First-principles data

otherwise H-passivated Si(110) surface, reaction BH3(g) → BH2* + H* (dissociative adsorption) at two bonded surface atoms (bare Ge and bare Ge), 1.25 nm² cell by r2SCAN+rVV10 (remark: not checked against measurements) → adsorption energy before reaction (negative if bound) -1.31 eV, reaction energy (from the separated reactants to the product) -1.55 eV